{"compound": "Ga3PtRu2", "space_group": "P4/mmm", "method": "DFT (PBEsol)", "remark": "without LO-TO splitting", "ω_max(Γ) [cm-1]": 235}
{"compound": "MgGeN2 (magnesium germanium nitride)", "space_group": "I-42d", "method": "DFT (PBEsol)", "remark": "without LO-TO splitting", "ω_max(Γ) [cm-1]": 737}
{"compound": "TaPt2Ni", "space_group": "Pmmn", "method": "EAM (force field)", "remark": "without LO-TO splitting", "ω_max(Γ) [cm-1]": 221}
{"compound": "In3BAs2Sb2", "space_group": "Cm", "method": "MACE-MPA-0+D3(BJ) (machine-learned potential)", "remark": "without LO-TO splitting", "ω_max(Γ) [cm-1]": 469}
{"compound": "Ca2N2S", "space_group": "C2/c", "method": "PET-MAD-S 1.6 (machine-learned potential)", "remark": "without LO-TO splitting", "ω_max(Γ) [cm-1]": 1602}
{"compound": "AlRbSbH", "space_group": "R3m", "method": "DFT (PBEsol)", "remark": "without LO-TO splitting", "ω_max(Γ) [cm-1]": 1551}
{"compound": "SnRa2", "space_group": "Fm-3m", "method": "DFT (PBEsol)", "remark": "without LO-TO splitting", "ω_max(Γ) [cm-1]": 87}
{"compound": "Ru3Rh2CoAl6", "space_group": "Immm", "method": "MACE-MPA-0 (machine-learned potential)", "remark": "without LO-TO splitting", "ω_max(Γ) [cm-1]": 344}
{"compound": "In2AuNi2", "space_group": "P4/mbm", "method": "DFT (PBEsol)", "remark": "without LO-TO splitting", "ω_max(Γ) [cm-1]": 253}
{"compound": "Pt4Rh4V", "space_group": "I4/mmm", "method": "PET-OMat-S (machine-learned potential)", "remark": "without LO-TO splitting", "ω_max(Γ) [cm-1]": 238}
{"compound": "Ti4C2GeSn", "space_group": "P-6m2", "method": "DFT (PBEsol)", "remark": "without LO-TO splitting", "ω_max(Γ) [cm-1]": 636}
{"compound": "V2Al2O7", "space_group": "C2/c", "method": "MACE-MPA-0 (machine-learned potential)", "remark": "without LO-TO splitting", "ω_max(Γ) [cm-1]": 869}
{"compound": "Al3InP2Sb2", "space_group": "P3m1", "method": "DFT (PBEsol)", "remark": "without LO-TO splitting", "ω_max(Γ) [cm-1]": 423}
{"compound": "Pd2Pt2Ca2P3", "space_group": "I-4m2", "method": "PET-MAD-S 1.6 (machine-learned potential)", "remark": "without LO-TO splitting", "ω_max(Γ) [cm-1]": 387}
{"compound": "RuNi2Cu", "space_group": "P-6m2", "method": "DFT (PBEsol)", "remark": "without LO-TO splitting", "ω_max(Γ) [cm-1]": 289}
{"compound": "ZnCd3S2Te2", "space_group": "P3m1", "method": "Stillinger-Weber (force field)", "remark": "without LO-TO splitting", "ω_max(Γ) [cm-1]": 409}
{"compound": "AuPd2Fe", "space_group": "P4/mmm", "method": "DFT (PBEsol)", "remark": "without LO-TO splitting", "ω_max(Γ) [cm-1]": 258}
{"compound": "Ta6WMo", "space_group": "I4/mmm", "method": "SevenNet-l3i5 (machine-learned potential)", "remark": "without LO-TO splitting", "ω_max(Γ) [cm-1]": 185}
{"compound": "In2SSe2", "space_group": "C2/m", "method": "rVV10", "remark": "without LO-TO splitting", "ω_max(Γ) [cm-1]": 287}
{"compound": "Au12Ge", "space_group": "Im-3", "method": "PET-OMat-S (machine-learned potential)", "remark": "without LO-TO splitting", "ω_max(Γ) [cm-1]": 129}
{"compound": "Ni3Fe2Mn5", "space_group": "Cmmm", "method": "DFT (PBEsol)", "remark": "without LO-TO splitting", "ω_max(Γ) [cm-1]": 304}
{"compound": "Al2Ag2Ba", "space_group": "P4/nmm", "method": "DFT (PBEsol)", "remark": "without LO-TO splitting", "ω_max(Γ) [cm-1]": 241}
{"compound": "PtTa", "space_group": "Pmma", "method": "EAM (force field)", "remark": "doubtful: it relaxed to a cell whose proportions differ from the given one's by over 8%; without LO-TO splitting", "ω_max(Γ) [cm-1]": 168}
{"compound": "Ni2CoB", "space_group": "Cmcm", "method": "MACE-MPA-0 (machine-learned potential)", "remark": "without LO-TO splitting", "ω_max(Γ) [cm-1]": 555}